DFT-PBEsol gives Pb3Te2Br2 (space group C2/m) (+1.5% equibiaxial strain in (001)) a mean atomic volume of 37.2 Å3/atom. PET-OMat-S (machine-learned potential) gives Zr8MnNi (space group C2/m) a mean atomic volume of 20.4 Å3/atom. DFT-PBEsol gives Zr2WRu3Si3 (space group Amm2) (+1.5% equibiaxial strain in (001)) a mean atomic volume of 15.2 Å3/atom. DFT-HSE06 predicts that Cd2SiGeP3Sb (space group P1) has a mean atomic volume of 23.9 Å3/atom.